Compound  Space group  System  Theory  Calculated max. energy gap near E_F [eV]  Calculated highest occupied to lowest unoccupied eigenvalue gap [eV]
ordered Al0.6In0.4As0.6Sb0.4  #8  -  PBEsol  0.614  0.614
Zn2PBr  #160  +1% biaxial strain in the (0001) plane, indexed on the ordered cell  vdW-DF  0.380  0.380